First-principles data

crystal; space group; theory; result
Ca2Ge2Si; C2/m; r2SCAN; "plasma frequency 2.08 eV; r.m.s. Fermi speed 4.20 ×10⁵ m/s; ρ_0 × λ 52.7 ×10⁻¹⁶ Ω m²; smallest principal plasma frequency 1.64 eV; Drude plasma energy (maximum over directions) 2.68 eV; electrical resistivity times electron mean free path (ρ·λ) for transport along the best axis 35.6 ×10⁻¹⁶ Ω m²"
ScCuZn; P-6m2; r2SCAN; "plasma frequency 4.68 eV; r.m.s. Fermi speed 4.90 ×10⁵ m/s; ρ_0 × λ 12.0 ×10⁻¹⁶ Ω m²; smallest principal plasma frequency 4.25 eV; Drude plasma energy (maximum over directions) 5.43 eV; electrical resistivity times electron mean free path (ρ·λ) for transport along the best axis 8.91 ×10⁻¹⁶ Ω m²"
WPt12Cu3; P4/mmm; r2SCAN; "plasma frequency 3.54 eV; r.m.s. Fermi speed 3.01 ×10⁵ m/s; ρ_0 × λ 13.0 ×10⁻¹⁶ Ω m²; smallest principal plasma frequency 3.00 eV; Drude plasma energy (maximum over directions) 3.78 eV; electrical resistivity times electron mean free path (ρ·λ) for transport along the best axis 11.1 ×10⁻¹⁶ Ω m²"
Hf5RhSb2; I4/mcm; r2SCAN; "plasma frequency 2.35 eV; r.m.s. Fermi speed 2.20 ×10⁵ m/s; ρ_0 × λ 21.7 ×10⁻¹⁶ Ω m²; smallest principal plasma frequency 2.24 eV; Drude plasma energy (maximum over directions) 2.57 eV; electrical resistivity times electron mean free path (ρ·λ) for transport along the best axis 19.3 ×10⁻¹⁶ Ω m²"
TaFeRhGa; F-43m; r2SCAN; "plasma frequency 2.80 eV; r.m.s. Fermi speed 3.76 ×10⁵ m/s; ρ_0 × λ 24.3 ×10⁻¹⁶ Ω m²"
Ba2GaSnN; P21/m; r²SCAN+rVV10; "plasma frequency 0.75 eV; r.m.s. Fermi speed 2.92 ×10⁵ m/s; ρ_0 × λ 285 ×10⁻¹⁶ Ω m²; smallest principal plasma frequency 0.35 eV; Drude plasma energy (maximum over directions) 1.13 eV; electrical resistivity times electron mean free path (ρ·λ) for transport along the best axis 143 ×10⁻¹⁶ Ω m²"
Fe7Ga; I4/mmm; r2SCAN; "plasma frequency 4.66 eV; r.m.s. Fermi speed 4.28 ×10⁵ m/s; ρ_0 × λ 12.8 ×10⁻¹⁶ Ω m²; smallest principal plasma frequency 4.39 eV; Drude plasma energy (maximum over directions) 4.78 eV; electrical resistivity times electron mean free path (ρ·λ) for transport along the best axis 11.6 ×10⁻¹⁶ Ω m²"
Nb2V3Fe; P63/mmc; r2SCAN; "plasma frequency 3.31 eV; r.m.s. Fermi speed 2.89 ×10⁵ m/s; ρ_0 × λ 14.3 ×10⁻¹⁶ Ω m²; smallest principal plasma frequency 3.03 eV; Drude plasma energy (maximum over directions) 3.81 eV; electrical resistivity times electron mean free path (ρ·λ) for transport along the best axis 12.4 ×10⁻¹⁶ Ω m²"
Y8NiSn2; C2/m; r2SCAN; "plasma frequency 1.62 eV; r.m.s. Fermi speed 2.02 ×10⁵ m/s; ρ_0 × λ 39.8 ×10⁻¹⁶ Ω m²; smallest principal plasma frequency 1.35 eV; Drude plasma energy (maximum over directions) 1.88 eV; electrical resistivity times electron mean free path (ρ·λ) for transport along the best axis 31.2 ×10⁻¹⁶ Ω m²"
SrCoSi2; Cmcm; r2SCAN; "plasma frequency 3.76 eV; r.m.s. Fermi speed 4.87 ×10⁵ m/s; ρ_0 × λ 18.0 ×10⁻¹⁶ Ω m²; smallest principal plasma frequency 2.82 eV; Drude plasma energy (maximum over directions) 4.66 eV; electrical resistivity times electron mean free path (ρ·λ) for transport along the best axis 12.4 ×10⁻¹⁶ Ω m²"
LaYPd4; Cmcm; r2SCAN; "plasma frequency 2.90 eV; r.m.s. Fermi speed 4.77 ×10⁵ m/s; ρ_0 × λ 29.5 ×10⁻¹⁶ Ω m²; smallest principal plasma frequency 2.53 eV; Drude plasma energy (maximum over directions) 3.34 eV; electrical resistivity times electron mean free path (ρ·λ) for transport along the best axis 23.5 ×10⁻¹⁶ Ω m²"
AgV4S8; Pm; r²SCAN+rVV10; "plasma frequency 0.81 eV; r.m.s. Fermi speed 1.73 ×10⁵ m/s; ρ_0 × λ 135 ×10⁻¹⁶ Ω m²; smallest principal plasma frequency 0.08 eV; Drude plasma energy (maximum over directions) 1.37 eV; electrical resistivity times electron mean free path (ρ·λ) for transport along the best axis 48.4 ×10⁻¹⁶ Ω m²"
RhPt2Zn4; I4/mmm; r2SCAN; "plasma frequency 5.51 eV; r.m.s. Fermi speed 8.57 ×10⁵ m/s; ρ_0 × λ 14.6 ×10⁻¹⁶ Ω m²; smallest principal plasma frequency 4.47 eV; Drude plasma energy (maximum over directions) 7.15 eV; electrical resistivity times electron mean free path (ρ·λ) for transport along the best axis 8.83 ×10⁻¹⁶ Ω m²"
Sc2InGa; Pmma; r2SCAN; "plasma frequency 2.07 eV; r.m.s. Fermi speed 2.84 ×10⁵ m/s; ρ_0 × λ 36.8 ×10⁻¹⁶ Ω m²; smallest principal plasma frequency 1.71 eV; Drude plasma energy (maximum over directions) 2.30 eV; electrical resistivity times electron mean free path (ρ·λ) for transport along the best axis 31.4 ×10⁻¹⁶ Ω m²"
SrRhPdSn2; P4/nmm; r2SCAN; "plasma frequency 4.24 eV; r.m.s. Fermi speed 5.39 ×10⁵ m/s; ρ_0 × λ 15.5 ×10⁻¹⁶ Ω m²; smallest principal plasma frequency 2.81 eV; Drude plasma energy (maximum over directions) 4.80 eV; electrical resistivity times electron mean free path (ρ·λ) for transport along the best axis 12.1 ×10⁻¹⁶ Ω m²"
LaCoGa2; Cmmm; r2SCAN; "plasma frequency 1.53 eV; r.m.s. Fermi speed 1.69 ×10⁵ m/s; ρ_0 × λ 39.8 ×10⁻¹⁶ Ω m²; smallest principal plasma frequency 1.25 eV; Drude plasma energy (maximum over directions) 1.86 eV; electrical resistivity times electron mean free path (ρ·λ) for transport along the best axis 28.6 ×10⁻¹⁶ Ω m²"